SevenNet-0 (machine-learned potential) gives GePb3Te4 (P4/mmm, no. 123) a formation energy of -0.32 eV per atom.